Simulation summary

| compound | system | method | remark | result |
|---|---|---|---|---|
| reaction RhCp(CO)2* → RhCp(CO)* + CO* on Rh(211) precovered with 7.9 NH per nm² | cell cross-section 1.78 nm^2 | harmonic transition-state theory on rev-vdW-DF2 | this method missed its lab check on clean surfaces' barriers; the barrier may be too high, as the path starts above the reactants' lowest state; may be too fast, as any rise to the separated fragments isn't counted | decadic logarithm of the reactive sticking coefficient at 300 °C in the absence of blocking by the layer 0.0 |
| reaction Ru(Me-amd)2(CO)2* → Ru(Me-amd)(CO)2* + Me-amd* on Al-terminated RuAl(100) precovered with 13.6 H per nm² | 1.61 nm² cell, Me-amd: N,N'-dimethylacetamidinate | harmonic transition-state theory on rev-vdW-DF2 | this method missed its lab check on clean surfaces' barriers; the barrier may be far too high, as the path may not begin at the reactant's lowest pose; any barrier to entering the layer is left out; DFT didn't follow the whole path; may be too fast, as any rise to the separated fragments isn't counted | decadic logarithm of the reactive sticking coefficient at 300 °C in the absence of blocking by the layer 0.0 |
| Ru(CH₂CHCHCH₂)(CO)₃(a) → Ru(CO)₃(a) + CH₂CHCHCH₂(a) on oxygen-precovered ruthenium (0001) at 10.1 O nm⁻² | cell cross-section 1.59 nm^2 | harmonic transition-state theory on rev-vdW-DF2 | this method missed its lab check on clean surfaces' barriers; the barrier may be too high, as the path starts above the reactants' lowest state; only an estimate, as no saddle converged; may be too fast, as any rise to the separated fragments isn't counted | decadic logarithm of the reactive sticking coefficient at 300 °C in the absence of blocking by the layer 0.0 |
| reaction Ir(MeCp)(chd)* → Ir(cyclo[C(CH2)CHCHCHCH])(chd)* + H* on Ir(111) precovered with 5.6 CO per nm² | 1.61 nm² cell, chd: 1,3-cyclohexadiene | harmonic transition-state theory on r2SCAN+rVV10//rev-vdW-DF2 | the same calculation in rev-vdW-DF2 missed its lab check on clean surfaces' barriers; any barrier to entering the layer is left out; may be too fast, as any rise to the separated fragments isn't counted | decadic logarithm of the reactive sticking coefficient at 300 °C in the absence of blocking by the layer 0.0 |
| elementary step (CH₃)₃CNH₂* → (CH₃)₃CNH* + H* over Mo(110) in the presence of 1.7 adsorbed PhEt molecules per nm² | 1.75 nm² cell, PhEt: ethylbenzene | harmonic transition-state theory on r2SCAN+rVV10//rev-vdW-DF2 | the same calculation in rev-vdW-DF2 missed its lab check on clean surfaces' barriers; the barrier may be too high, as the path starts above the reactants' lowest state; the layer rearranges into a higher form than its reference, and a lower one may exist; the search may have missed a lower arrangement of the layer; any barrier to entering the layer is left out; may be too fast, as any rise to the separated fragments isn't counted | decadic logarithm of the reactive sticking coefficient at 300 °C in the absence of blocking by the layer -0.8 |
| cleavage of SiH₂I₂* into SiH₂I* and I* on CsCl-structured RuSi(110) with Ru/Si termination and 12.3 preadsorbed F per nm² | cell cross-section 0.97 nm^2 | harmonic transition-state theory on RPBE//rev-vdW-DF2 | the layer has a lower arrangement that the search missed; the surface itself rearranges; counts from the reactant's rearranged layer; the top may be too high, as its layer is in a higher form than the reactant's; may include a further rebuilding of the surface; only an estimate, as no saddle converged; further bonds break past the saddle | decadic logarithm of the reactive sticking coefficient at 300 °C in the absence of blocking by the layer -29.3 |
| H loss from SiH₃Cl* to give SiH₂Cl* and H* on the Si-terminated (112) facet of tetragonal-phase WSi₂ already carrying 6.4 Br adatoms per nm² | cell cross-section 1.24 nm^2 | harmonic transition-state theory on RPBE//rev-vdW-DF2 | the layer has a lower arrangement that the search missed; the surface itself rearranges; the layer rearranges into a higher form than its reference, and a lower one may exist | decadic logarithm of the reactive sticking coefficient at 300 °C in the absence of blocking by the layer -22.5 |
| reaction Rh(CH₂CHCH₂)(CO)₂* → Rh(CO)₂* + CH₂CHCH₂* on Si-terminated MnP-type RhSi(011) (b < a < c) with 12.6 Si per nm² preadsorbed | cell cross-section 1.58 nm^2 | harmonic transition-state theory on rev-vdW-DF2 | this method missed its lab check on clean surfaces' barriers; the search may have missed a lower arrangement of the layer; may be too fast, as any rise to the separated fragments isn't counted | base-10 logarithm of the reactive sticking coefficient at 300 °C 0.0 |
| the reaction Ni(tmeda)Cl2* → Ni(CH3N(CH2)CH2CH2N(CH3)CH3)Cl2* + H* on Ni/Si-terminated NiSi(111) precovered with 3.9 I per nm² | 1.54 nm² cell, tmeda: tetramethylethylenediamine | harmonic transition-state theory on r2SCAN+rVV10//rev-vdW-DF2 | the same calculation in rev-vdW-DF2 missed its lab check on clean surfaces' barriers; the barrier may be too high, as the path starts above the reactants' lowest state; the barrier may be too low, as DFT didn't follow the whole path; any barrier to entering the layer is left out; may be too fast, as any rise to the separated fragments isn't counted; may be bound too weakly, as this method favours another spin | decadic logarithm of the reactive sticking coefficient at 300 °C in the absence of blocking by the layer -9.4 |
| NbSi₂(10-12) surface reaction NbI₅* → NbI₄* + I* (Si-terminated slab, 13.7 at./nm² of preadsorbed Si) | cell cross-section 1.53 nm^2 | harmonic transition-state theory on rev-vdW-DF2 | this method missed its lab check on clean surfaces' barriers; the layer has a lower arrangement that the search missed; the barrier may be too high, as the path starts above the reactants' lowest state; no saddle was found on the path; may be too fast, as any rise to the separated fragments isn't counted | base-10 logarithm of the reactive sticking coefficient at 300 °C 0.0 |
| dissociation of adsorbed AlCl₃ into adsorbed AlCl₂ and Cl on Al/Sc-terminated Al₃Sc(111) with 5.2 preadsorbed I atoms per nm² | cell cross-section 1.16 nm^2 | harmonic transition-state theory on rev-vdW-DF2 | this method missed its lab check on clean surfaces' barriers; the saddle has no imaginary mode on a rigid slab; the layer rearranges into a higher form than its reference, and a lower one may exist; any barrier to entering the layer is left out; may be too fast, as any rise to the separated fragments isn't counted | decadic logarithm of the reactive sticking coefficient at 300 °C in the absence of blocking by the layer 0.0 |
| the reaction Ti(N(CH3)2)3(Cp)* → Ti(cyclo[CCHCHCHCH])(N(CH3)2)3* + H* on Si/Ti-terminated C54-TiSi2(131) (axes a < b < c) | - | harmonic transition-state theory on rev-vdW-DF2 | this method missed its lab check on barriers; the barrier may be too low, as DFT didn't follow the whole path | base-10 logarithm of the reactive sticking coefficient at 300 °C 0.0 |